First-principles data

r2SCAN run on TaSe2, Bi substituting for Se in a sheet, 1 in 24 (remark: doubtful: it includes the strain energy of another functional's geometry) finished: substitution energy = 2.0 eV
PBE run on CaF2 (space group Fm-3m), In atom occupying a Ca lattice site, site fraction 1/8 finished: theoretical widest gap near the Fermi level = 4.230 eV, theoretical gap between filled and empty levels = 0.136 eV; vs measured: undoped CaF2 (Fm-3m): band gap = 12.0 eV (approximate value)
SevenNet-l3i5+D3(BJ) (machine-learned potential) run on InGa3As4 (space group Cm), Si substituting for As (site 1 of 8), 1 in 24 finished: substitution energy = 1.2 eV
optB86b-vdW run on WC-type MoP, (11-20) slab, 9.7 Å thick film (remark: doubtful: it includes the strain energy of another functional's geometry) finished: surface energy = 2.8 J/m²